{"formula": "Li2GeTeO6", "sg": "R3", "case": "no spin", "xc": "r²SCAN", "density [g/cm³]": 5.50, "cohesive energy [eV/atom]": 4.32}
{"formula": "CaAg2Cd9", "sg": "I41/amd", "xc": "r²SCAN", "density [g/cm³]": 8.01, "energy above competing phases [meV/atom]": 10, "cohesive energy [eV/atom]": 1.60, "states at Fermi level [per eV per atom]": 0.36}
{"formula": "tetragonal Zr₅BN₄", "sg": "I4/m", "xc": "r²SCAN", "density [g/cm³]": 6.92, "energy above competing phases [meV/atom]": 20, "cohesive energy [eV/atom]": 7.09, "states at Fermi level [per eV per atom]": 0.26}
{"formula": "cubic LiTl₂GaF₆", "sg": "Fm3̄m", "xc": "r²SCAN", "bulk modulus [GPa]": 53}
{"formula": "FeIr4", "sg": "I4/m", "xc": "r²SCAN with spin-orbit coupling in second variation", "orbital moment of the most magnetic atom in r2SCAN [μB]": 0.089}
{"formula": "orthorhombic BaNiN", "sg": "Pnma", "xc": "r²SCAN", "density [g/cm³]": 5.86, "energy above competing phases [meV/atom]": -46, "cohesive energy [eV/atom]": 4.42, "states at Fermi level [per eV per atom]": 0.12}
{"formula": "orthorhombic ordered Zr₀.₂₅Ti₀.₇₅N", "sg": "Cmmm", "xc": "r²SCAN", "density [g/cm³]": 5.94, "energy above competing phases [meV/atom]": 53, "cohesive energy [eV/atom]": 6.75, "states at Fermi level [per eV per atom]": 0.42}
{"formula": "tetragonal LaMg₂H₇", "sg": "P4₁2₁2", "xc": "r²SCAN", "net magnetic moment [μB per atom]": 0.00}
{"formula": "kappa-phase Zr₉Mo₄Ni", "xc": "PBEsol+DMFT at 600 K with a fixed double counting, paramagnetic", "paramagnet's gap by DMFT [eV]": 0.0, "mass enhancement by DMFT": 1.04, "electronic heat capacity coefficient γ by DMFT, per formula unit [mJ/(mol K²)]": 28.8, "instantaneous local moment by DMFT [μB]": 1.779, "lasting local moment by DMFT [μB]": 0.07}
{"formula": "monoclinic Sc₃Co₂", "sg": "C2/m", "xc": "r²SCAN", "formation energy [eV per atom]": -0.13}
{"formula": "tetragonal K₂ZnSiTe₄(100) surface", "sg": "I4̄2m", "xc": "r²SCAN", "surface energy [J/m²]": 0.22}
{"formula": "tetragonal ThAsTe", "sg": "P4/nmm", "xc": "r²SCAN+rVV10", "volume [Å³ per atom]": 27.3}
{"formula": "tetragonal YNbGe", "sg": "P4/nmm", "xc": "r²SCAN", "net magnetic moment [μB per atom]": 0.23}
{"formula": "rhombohedral Mn₃FeS₆", "sg": "R3̄", "xc": "the RPA on formation and cohesion (on r²SCAN's orbitals)", "cohesive energy by the RPA [eV per atom]": 3.54}
{"formula": "Hf3MoN4", "sg": "Pm-3m", "case": "no spin", "xc": "r²SCAN", "formation energy [eV per atom]": -1.47}
{"formula": "tetragonal In₂GeSe", "sg": "I4̄2d", "xc": "r²SCAN", "relative energy of the α-NaFeO2-type form [meV per atom]": 150}